Computed values

Compound & Symmetry & Theory & Result \\
\hline
NiZr2S4 & Fd-3m, no. 227 & r²SCAN & −Re(ε)/Im(ε) at a wavelength of 633 nm 0.14; solar absorptance of an opaque sample 56 %; T_lum (film thickness 10 nm) 57 %; mean interband ε″ (800–2500 nm) 25 \\
NbCoCuAl & F-43m, no. 216 & r²SCAN & −Re(ε)/Im(ε) at a wavelength of 633 nm 0.00; solar absorptance of an opaque sample 43 %; T_lum (film thickness 10 nm) 23 %; mean interband ε″ (800–2500 nm) 42 \\
Sc4GaAlO & Cmcm, no. 63 & r²SCAN & −Re(ε)/Im(ε) at a wavelength of 633 nm 0.06; solar absorptance of an opaque sample 46 %; T_lum (film thickness 10 nm) 33 %; hyperbolic bandwidth 0.00 eV; mean interband ε″ (800–2500 nm) 34 \\
Ta6Cu8Be15 & Fm-3m, no. 225 & r²SCAN & −Re(ε)/Im(ε) at a wavelength of 633 nm 0.13; solar absorptance of an opaque sample 40 %; T_lum (film thickness 10 nm) 21 %; mean interband ε″ (800–2500 nm) 51 \\
YScSeS & R3m, no. 160 & r²SCAN & −Re(ε)/Im(ε) at a wavelength of 633 nm 0.59; solar absorptance of an opaque sample 48 %; T_lum (film thickness 10 nm) 49 %; hyperbolic bandwidth 0.00 eV; mean interband ε″ (800–2500 nm) 36 \\
SrYIn & I4/mmm & r²SCAN & −Re(ε)/Im(ε) at a wavelength of 633 nm 0.20; solar absorptance of an opaque sample 48 %; T_lum (film thickness 10 nm) 32 %; hyperbolic bandwidth 0.00 eV; mean interband ε″ (800–2500 nm) 23 \\
ZrTi2H4 & Fd-3m, no. 227 & r²SCAN & −Re(ε)/Im(ε) at a wavelength of 633 nm 0.68; solar absorptance of an opaque sample 39 %; T_lum (film thickness 10 nm) 31 %; mean interband ε″ (800–2500 nm) 43 \\
La2AgAuGe2 & P3m1, no. 156 & r²SCAN & −Re(ε)/Im(ε) at a wavelength of 633 nm 0.08; solar absorptance of an opaque sample 47 %; T_lum (film thickness 10 nm) 29 %; hyperbolic bandwidth 0.00 eV; mean interband ε″ (800–2500 nm) 21 \\
LaMgTl & P-62m & r²SCAN & −Re(ε)/Im(ε) at a wavelength of 633 nm 0.18; solar absorptance of an opaque sample 40 %; T_lum (film thickness 10 nm) 19 %; hyperbolic bandwidth 0.00 eV; mean interband ε″ (800–2500 nm) 36 \\
Ca5Ga2 & Ibam, no. 72 & r²SCAN & −Re(ε)/Im(ε) at a wavelength of 633 nm 0.29; solar absorptance of an opaque sample 43 %; T_lum (film thickness 10 nm) 29 %; hyperbolic bandwidth 0.00 eV; mean interband ε″ (800–2500 nm) 30 \\
NaCaTlPb & F-43m, no. 216 & r²SCAN & −Re(ε)/Im(ε) at a wavelength of 633 nm 3.6; solar absorptance of an opaque sample 17 %; T_lum (film thickness 10 nm) 50 %; mean interband ε″ (800–2500 nm) 112 \\
ThNiPH & P4/nmm & r²SCAN & −Re(ε)/Im(ε) at a wavelength of 633 nm 0.11; solar absorptance of an opaque sample 48 %; T_lum (film thickness 10 nm) 26 %; hyperbolic bandwidth 0.00 eV; mean interband ε″ (800–2500 nm) 18 \\
Y4GaSnN & Cmcm, no. 63 & r²SCAN & −Re(ε)/Im(ε) at a wavelength of 633 nm 0.03; solar absorptance of an opaque sample 52 %; T_lum (film thickness 10 nm) 37 %; hyperbolic bandwidth 0.00 eV; mean interband ε″ (800–2500 nm) 25 \\